Hf3TiP4 [P3m1]; r²SCAN+SOC; average DOS within approximately ±0.2 eV of the Fermi level 0.285 states/eV per atom
(110) OsLaRb$_{2}$O$_{6}$ surface [Fm-3m], thickness t = 12.1 Å; HSE06; average DOS within approximately ±0.2 eV of the Fermi level 0.377 states/eV per atom